First-principles data

Task: estimate the r2SCAN+rVV10 result for a nanosheet of Sn2SSe3 (remark: doubtful).
Answer: mean electron mass 0.34 electron masses

Task: estimate the PBEsol result for Ta3Co3Ge2Si (space group P-6).
Answer: energy of formation -0.50 eV per atom